Simulation summary

- zinc-blende SiGe (F-43m), Ag on Si's site, an ordered alloy, charge -2, spin 1/2, about C1 symmetry, nucleus: Ge with 4 Si at 2.40 to 2.41 Å, 3.89 Å from the atom with the most spin: HSE06 (remark: the isotropic part lacks core polarization) ⁷³Ge A-tensor principal component with the smallest absolute value -11.4 MHz, germanium-73 hyperfine tensor eigenvalue with the middle absolute value -11.8 MHz, germanium-73 hyperfine interaction along the principal axis of strongest coupling -17.2 MHz
- alpha-quartz GeO2, Al_Ge-F_O associate, charge +1, spin 1/2, about C1 symmetry, nucleus: Ge with 4 O at 1.73 to 1.74 Å, 3.54 Å from the atom with the most spin: HSE06 (remark: HSE06, which gave the structure, may spread the hole too far; the isotropic part lacks core polarization) ⁷³Ge A-tensor principal component with the smallest absolute value 1.22 MHz, germanium-73 hyperfine tensor eigenvalue with the middle absolute value 1.37 MHz, germanium-73 hyperfine interaction along the principal axis of strongest coupling 1.42 MHz
- diamond-cubic Ge (Fd-3m), Mn on Ge's site, at the measured lattice, charge -1, spin 2, about Cs symmetry, nucleus: Ge with 3 Ge at 2.43 to 2.44 Å and 1 Mn at 2.46 Å, 2.46 Å from the atom with the most spin: HSE06 (remark: the isotropic part lacks core polarization) ⁷³Ge A-tensor principal component with the smallest absolute value 2.81 MHz, germanium-73 hyperfine tensor eigenvalue with the middle absolute value 2.93 MHz, germanium-73 hyperfine interaction along the principal axis of strongest coupling 3.94 MHz